r²SCAN run on GdCuOTe (P4/nmm, #129) finished: formation energy = -1.99 eV/atom
r2SCAN+U run on Mn3VSb2(PO4)6 (R3) finished: formation energy = -2.24 eV/atom
r2SCAN+rVV10 run on GaI (I4/mmm, #139) finished: formation energy = -0.25 eV/atom
r2SCAN+U+rVV10 run on K₆VBr₈ (Fm3̄m, #225) finished: formation energy = -1.80 eV/atom
r²SCAN run on Mg3Pt3Zn2 (Immm) finished: formation energy = -0.72 eV/atom
r²SCAN run on Mn₂IrPt₉ (P4/mmm, #123) finished: formation energy = -0.31 eV/atom
r2SCAN+rVV10 run on Cs₆Au₃ICl₂ (C2/m, #12) finished: formation energy = -1.16 eV/atom
r²SCAN run on ZrMnNiSi₂ (I4̄m2, #119) finished: formation energy = -0.66 eV/atom
r²SCAN run on Nd₄N₂S₃ (C2/m, #12) finished: formation energy = -2.10 eV/atom
r²SCAN run on Gd₄NiO₄Se₄ (C2/m, #12) finished: formation energy = -2.54 eV/atom
r2SCAN+rVV10 run on NaCeCuCl₆ (C2/c, #15) finished: formation energy = -1.90 eV/atom
r²SCAN run on MgCo4Si6 (I-42m) finished: formation energy = -0.33 eV/atom
r²SCAN run on MgZn₂S₃ (Imm2, #44) finished: formation energy = -1.19 eV/atom
r2SCAN+rVV10 run on SnSeS (P63mc) finished: formation energy = -0.47 eV/atom
r²SCAN run on Rb₂AgGaF₆ (Fm3̄m, #225) finished: formation energy = -2.69 eV/atom
r2SCAN+rVV10 run on Sr(ClO₂)₂ (Ccce, #68) finished: formation energy = -1.02 eV/atom